Formula & System & Functional & Remark & Result \\
\hline
unsupported ($\bar{1}$11) nanosheet comprising 6 cationic layers of m-ZrO$_2$ (P21/c) & with 2 H2O taken up on each face, doped with 2 Gd for Zr and 1 O vacancy per 44 Å² cell, dopants in the middle layers & r2SCAN+rVV10 & not checked against measurements; sensitive to the arrangement of H; the k-mesh can miss a band edge; 4f levels left out & ionization energy of the surface with the higher vacuum level 6.66 eV; ionisation energy I measured to the lower of the slab's two vacuum levels 6.18 eV; electron affinity of the surface with the higher vacuum level 2.78 eV; electron affinity (E$_{vac}$ − E$_C$), lower-E$_{vac}$ surface 2.30 eV; theoretical band gap (counting any surface states) 3.88 eV \\
unsupported ($\bar{1}$11) nanosheet comprising 6 cationic layers of m-Hf$_{0.5}$Zr$_{0.5}$O$_2$ (P21/c) & Hf and Zr in alternate planes, with 2 H2O taken up on each face, doped with 1 Ge for Hf per 44 Å² cell, dopants in the second cation layer at the face with the higher vacuum level before doping & one-shot HSE06 on r2SCAN+rVV10 orbitals and geometries & not checked against measurements; sensitive to the arrangement of H; the k-mesh can miss a band edge & vacuum level minus VBM at the face whose vacuum level was higher before doping 7.29 eV; E$_{vac}$ − E$_{VBM}$ at the face with the lower vacuum level before doping 7.23 eV; electron affinity of the surface that had the higher vacuum level before doping 2.09 eV; χ at the face whose vacuum level was lower before doping 2.03 eV; theoretical band gap (counting any surface states) 5.19 eV \\